Calculated properties

ZnO (space group P63mc) doped with 2.6×10²¹ cm⁻³ Ti (6.25% of the Zn sublattice), periodic array of neutral dopants, at the undoped r2SCAN lattice, site symmetry m by r2SCAN (remark: not checked against measurements; another form is close in energy, and other methods may prefer it) => mean nearest-neighbor distance of Ti 1.947 Å, shortest nearest-neighbor distance of Ti 1.913 Å, longest nearest-neighbor distance of Ti 1.972 Å, displacement of Ti from the lattice site 0.12 Å, magnetic moment per dopant 1.03 μB, mean nearest-neighbor distance of the replaced atom in the undoped host 1.973 Å
InP (space group F-43m) doped with 6.1×10²⁰ cm⁻³ Ti occupying 3.12% of the In sublattice, ordered array of neutral impurities with -42m local symmetry, at the pure host's r2SCAN+rVV10 lattice parameters by r2SCAN (remark: not checked against measurements; another form is close in energy, and other methods may prefer it) => mean nearest-neighbor distance of Ti 2.456 Å, displacement of Ti from the lattice site 0.00 Å, magnetic moment per dopant 1 μB, mean nearest-neighbor distance of the replaced atom in the undoped host 2.549 Å, mean linear lattice strain if the cell were freed -0.117 %, linear lattice strain per dopant density -1.91 Å³